First-principles data

Y2HfPd9 (space group P4/mmm) | DFT-r2SCAN | CIE L*: 80 | redness (a*): -1 | b* value: -4 | C*_ab: 4
Cs2Cu3IrF12 (space group R-3m) | r2SCAN+U | magnetic moment: 0.11 μB per atom
LaSc3Al4 (space group Pmma) | DFT-r2SCAN | absorption cross section per particle volume (C_abs/V) for a small sphere immersed in water, 400 to 700 nm: 14 μm²/μm³ | absorption cross section per particle volume (C_abs/V) for a small sphere immersed in water, 700 to 1350 nm: 4.6 μm²/μm³
Sr2SnS5 (space group P21212) | DFT-r2SCAN | E_hull: 0.0 meV atom⁻¹ | E_coh: 4.16 eV per atom | ρ_calc: 3.90 g/cc | SOC-corrected formation energy: -1.458 eV per atom [experimental value: Sr2SnS5 (orthorhombic): density = 4 g/cm³ (X-ray density)]